crystal & symmetry & functional & remark & magnetization M [μB per atom] \\
\hline
cubic KNaS & No. 215 & DFT (r2SCAN) & - & 0.00 \\
AlThTe & I4/mmm & DFT (PBE) & - & 0.00 \\
hexagonal Cs₂Pb₅Rh₃Tl₂ & No. 189 & DFT (r2SCAN) & - & 0.00 \\
cubic Li₃Si & No. 225 & DFT (r2SCAN) & - & 0.00 \\
B2 YMg & Pm-3m & DFT (PBE) & - & 0.00 \\
trigonal CrF₆LiV & No. 149 & PBE+U & - & 0.67 \\
CsB2F7 & P-421m & DFT (PBE) & - & 0.00 \\
CrVO4-type indium(III) phosphate & - & DFT (r2SCAN) & - & 0.00 \\
monoclinic F₈RuV & No. 13 & r2SCAN+U & the magnetic order is undecided & 0.00 \\
hexagonal Au₄Lu₃Pr₂ & No. 193 & DFT (r2SCAN) & 4f moments left out & 0.00 \\
Ni3InH & P63/mmc & DFT (r2SCAN) & - & 0.00 \\
cubic AgAl₄BS₈ & No. 216 & DFT (r2SCAN) & - & 0.00 \\
orthorhombic F₄FeTl & No. 40 & DFT (PBE) & - & 0.00 \\
orthorhombic Be₃S₄Tl₂ & No. 72 & r2SCAN+rVV10 & - & 0.00 \\
monoclinic Co₃Mn₇O₁₆ & No. 6 & r2SCAN+U & - & 0.69 \\
YRhGe2 & Immm & DFT (PBE) & - & 0.00 \\